[r2SCAN] cubic silicon carbide (F4̄3m, no. 216), primary C recoil, bonded to 4 Si, 184-atom cell at 0 K, kicked along [-0.08 -1 -0.75], 33° from pointing at a bonded neighbour, on a line that passes 0.5 Å from the C atom 3.0 Å ahead, one trajectory after a recoil of 29.7 eV (remark: not checked against measurements): maximum potential energy along the trajectory relative to the perfect crystal = 23.96 eV
[HSE06 on r2SCAN geometries] cubic carbon (Fd3̄m, no. 227), primary C recoil, bonded to 4 C, 184-atom cell at 0 K, kicked about 3° off [110], 37° from pointing at a bonded neighbour, on a line that passes 0.1 Å from the C atom 2.5 Å ahead, one trajectory after a recoil of 61.6 eV (remark: not checked against measurements): maximum potential energy along the trajectory relative to the perfect crystal = 53.70 eV
[r2SCAN molecular dynamics] silica, primary O recoil, α-quartz structure, bonded to 2 Si, 180-atom cell at 0 K, kicked along [-0.37 -0.63 1 -0.83], 23° from pointing at a bonded neighbour, on a line that passes 0.6 Å from the Si atom 1.5 Å ahead, one trajectory after a recoil of 35.7 eV: PE at 27.61 fs, referenced to the perfect lattice = 22.79 eV, PE at 41.57 fs, referenced to the perfect lattice = 21.64 eV, PE at 61.98 fs, referenced to the perfect lattice = 22.55 eV, PE at 92.8 fs, referenced to the perfect lattice = 19.70 eV, PE at 140.28 fs, referenced to the perfect lattice = 20.77 eV, PE at 209.81 fs, referenced to the perfect lattice = 17.31 eV
[HSE06 on r2SCAN geometries] tungsten disulfide, primary S recoil, 2H polytype, bonded to 3 W, 150-atom cell at 0 K, at r2SCAN+rVV10's lattice, kicked about 3° off the line of one of its bonds, towards that neighbour, 3° from pointing at a bonded neighbour, 47° from the c axis, on a line that passes 0.1 Å from the W atom 2.4 Å ahead, one trajectory after a recoil of 17.2 eV (remark: not checked against measurements): maximum potential energy along the trajectory relative to the perfect crystal = 15.00 eV